Calculated properties

Task: estimate the r2SCAN result for Tl2Al2O9P2 (P-1).
Answer: P–O nearest-neighbor distance 1.51 Å, Al–O nearest-neighbor distance 1.69 Å and Tl–O nearest-neighbor distance 2.59 Å

Q: What does r2SCAN give for Mn4Cu3S8 (Cm)?
A: The Cu–S nearest-neighbor distance is 2.22 Å and the Mn–S nearest-neighbor distance is 2.33 Å.